First-principles data

Within r2SCAN+rVV10, Cr substituting for Ni (site 1 of 3) in Mg3Ni5O8 [R-3m] (1 in 10) (remark: not the ground state; doubtful: it includes the strain energy of another functional's geometry) is found to have a substitution energy E<sub>sub</sub> of -1.35 eV. A strontium dopant on a europium site (Sr<sub>Eu</sub>) in EuAu<sub>5</sub> intermetallic [P6/mmm] (1 of 6 replaced) was studied in PET-OMat-S (machine-learned potential), where its substitution energy E<sub>sub</sub> equals -0.04 eV. Within DFT-PBEsol, a hafnium dopant on a barium site (Hf<sub>Ba</sub>) in K2NiF4-type Ba<sub>2</sub>ZrO<sub>4</sub> (1 of 10 replaced) is found to have a substitution energy E<sub>sub</sub> of 2.70 eV. Within r2SCAN+rVV10, a beryllium dopant on an arsenic site (Be<sub>As</sub>) (6-fold site) in α-arsenic tritelluride (1 of 12 replaced) (remark: doubtful) is found to have a substitution energy E<sub>sub</sub> of 0.21 eV. A cobalt dopant on a ruthenium site (Co<sub>Ru</sub>) in YRuGa<sub>5</sub> intermetallic [P4/mmm] (1 of 4 replaced) was studied in MACE-MPA-0 (machine-learned potential), where its substitution energy E<sub>sub</sub> equals 0.28 eV. Within DFT-r2SCAN, a carbon dopant on a nitrogen site (C<sub>N</sub>) (site 7 of 8) in ordered In<sub>0.125</sub>Ga<sub>0.875</sub>N [Pm] (1 of 16 replaced) is found to have a substitution energy E<sub>sub</sub> of 3.51 eV. A rhenium dopant on a gold site (Re<sub>Au</sub>) in purple plague (AuAl<sub>2</sub>) [Fm-3m] (1 of 16 replaced) was studied in DFT-PBEsol (remark: doubtful), where its substitution energy E<sub>sub</sub> equals 2.19 eV. Within BEEF-vdW, Ir substituting for Co in MnCo2Al [Fm-3m] (1 in 16) is found to have a substitution energy E<sub>sub</sub> of -0.49 eV. Within DFT-PBEsol, a selenium dopant on a niobium site (Se<sub>Nb</sub>) in fergusonite lanthanum niobate [C2/c] (1 of 4 replaced) is found to have a substitution energy E<sub>sub</sub> of 8.04 eV. Within vdW-DF, Mo substituting for Sr in tetragonal SrTiO3 [I4/mcm] (1 in 8) (remark: doubtful: it includes the strain energy of another functional's geometry) is found to have a substitution energy E<sub>sub</sub> of 7.98 eV. Within DFT-PBEsol, Ir substituting for Ru in Ru2FeAl [R-3m] (1 in 16) is found to have a substitution energy E<sub>sub</sub> of -0.41 eV. Sc substituting for Zr (next to 5 Rh and 3 Ru) in Zr3RuRh2 [P-3m1] (1 in 18) was studied in DFT-PBEsol, where its substitution energy E<sub>sub</sub> equals -0.47 eV. Within HSE06+D3(BJ), a carbon dopant on a sulfur site (C<sub>S</sub>) in 2H-tungsten disulfide (1 of 16 replaced) is found to have a substitution energy E<sub>sub</sub> of 4.42 eV. A vanadium dopant on a molybdenum site in aluminum molybdenum oxide Al<sub>2</sub>MoO<sub>6</sub> [P4<sub>2</sub>/mnm] (1 of 4 replaced) was studied in PET-MAD-S 1.6 (machine-learned potential), where its substitution energy E<sub>sub</sub> equals 0.71 eV. Within SG4, a phosphorus dopant on a tin site (P<sub>Sn</sub>) in GeSi<sub>5</sub>C<sub>5</sub>Sn [Pm] (1 of 4 replaced) (remark: doubtful: it includes the strain energy of another functional's geometry) is found to have a substitution energy E<sub>sub</sub> of -0.97 eV. Within DFT-PBEsol, a nickel dopant on an iridium site (Ni<sub>Ir</sub>) in lithium strontium iridium oxide LiSr<sub>3</sub>IrO<sub>6</sub> [R-3c] (1 of 4 replaced) (remark: doubtful) is found to have a substitution energy E<sub>sub</sub> of 0.52 eV. An indium dopant on a tellurium site (In<sub>Te</sub>) (site 3 of 3) in monoclinic gallium telluride [C2/m] (1 of 18 replaced) was studied in HSE06+D3(BJ) (remark: doubtful: it includes the strain energy of another functional's geometry), where its substitution energy E<sub>sub</sub> equals 2.86 eV. A mercury dopant on a thallium site (Hg<sub>Tl</sub>) (12-fold site) in silver thallium telluride AgTl<sub>3</sub>Te<sub>2</sub> [P2<sub>1</sub>/c] (1 of 12 replaced) was studied in DFT (LDA) (remark: doubtful: it includes the strain energy of another functional's geometry), where its substitution energy E<sub>sub</sub> equals 0.75 eV. Within DFT-r2SCAN, a copper dopant on a gallium site (Cu<sub>Ga</sub>) in hexagonal InGaO<sub>3</sub> (1 of 6 replaced) (remark: doubtful: two programs disagree under PBEsol) is found to have a substitution energy E<sub>sub</sub> of 4.35 eV. Within DFT-PBEsol, a zirconium dopant on an iron site (Zr<sub>Fe</sub>) (next to 4 Fe and 4 Si) in D03 triiron silicide (1 of 24 replaced) is found to have a substitution energy E<sub>sub</sub> of 1.31 eV. Within DFT-PBEsol, a tin dopant on an indium site (Sn<sub>In</sub>) (site 3 of 3) in indium gallium antimonide In<sub>5</sub>Ga<sub>2</sub>Sb<sub>7</sub> [F222] (1 of 15 replaced) is found to have a substitution energy E<sub>sub</sub> of 0.04 eV. Within DFT-HSE06, a zinc dopant on a gallium site (Zn<sub>Ga</sub>) in indium gallium phosphide In<sub>2</sub>GaP<sub>3</sub> [Pmn2<sub>1</sub>] (1 of 4 replaced) (remark: doubtful: it includes the strain energy of another functional's geometry) is found to have a substitution energy E<sub>sub</sub> of 1.26 eV. A mercury dopant on a gallium site (Hg<sub>Ga</sub>) in Ga<sub>2</sub>Te<sub>5</sub> (digallium pentatelluride) [I4/m] (1 of 16 replaced) was studied in WC (remark: doubtful: it includes the strain energy of another functional's geometry), where its substitution energy E<sub>sub</sub> equals 1.02 eV. An aluminum dopant on a zinc site (Al<sub>Zn</sub>) (site 3 of 4) in cadmium zinc oxide Cd<sub>3</sub>Zn<sub>4</sub>O<sub>7</sub> [Cm] (1 of 12 replaced) was studied in DFT-r2SCAN, where its substitution energy E<sub>sub</sub> equals -3.45 eV. An aluminum dopant on a silver site (Al<sub>Ag</sub>) (site 2 of 2) in Ag<sub>3</sub>PSe<sub>4</sub> [Pmn2<sub>1</sub>] (1 of 12 replaced) was studied in SCAN+rVV10 (remark: doubtful: it includes the strain energy of another functional's geometry), where its substitution energy E<sub>sub</sub> equals -0.54 eV. A hafnium dopant on an iridium site (Hf<sub>Ir</sub>) in alpha-lithium iridate [C2/m] (1 of 6 replaced) was studied in rev-vdW-DF2 (remark: doubtful: it includes the strain energy of another functional's geometry), where its substitution energy E<sub>sub</sub> equals -8.20 eV. A tellurium dopant on an arsenic site (Te<sub>As</sub>) in ordered MgSiP<sub>1.5</sub>As<sub>0.5</sub> [C2] (1 of 8 replaced) was studied in DFT-r2SCAN, where its substitution energy E<sub>sub</sub> equals 1.28 eV. Within r2SCAN-L, an arsenic dopant on a germanium site (As<sub>Ge</sub>) in strontium cobalt germanide SrCo<sub>3</sub>Ge<sub>2</sub> [P6/mmm] (1 of 12 replaced) (remark: doubtful: it includes the strain energy of another functional's geometry) is found to have a substitution energy E<sub>sub</sub> of -0.42 eV. Within DFT-PBEsol, a copper dopant on an iridium site (Cu<sub>Ir</sub>) (next to 4 Ir and 4 Ni) in La<sub>2</sub>Ir<sub>5</sub>Ni<sub>5</sub> intermetallic [Pmmm] (1 of 10 replaced) is found to have a substitution energy E<sub>sub</sub> of 0.52 eV. Within r2SCAN+D3(BJ)-ATM, Pd substituting for Au in BaMg2Au [R3m] (1 in 8) is found to have a substitution energy E<sub>sub</sub> of 0.19 eV. A silicon dopant on a tin site (Si<sub>Sn</sub>) (site 2 of 2) in beryllium cadmium tin arsenide BeCdSn<sub>2</sub>As<sub>4</sub> [I-4] (1 of 8 replaced) was studied in SevenNet-l3i5 (machine-learned potential), where its substitution energy E<sub>sub</sub> equals 0.09 eV. Within r2SCAN-L, an iron dopant on a tin site (Fe<sub>Sn</sub>) in barium tin oxide Ba<sub>3</sub>Sn<sub>2</sub>O<sub>7</sub> [I4/mmm] (1 of 4 replaced) (remark: doubtful: it includes the strain energy of another functional's geometry) is found to have a substitution energy E<sub>sub</sub> of 1.80 eV.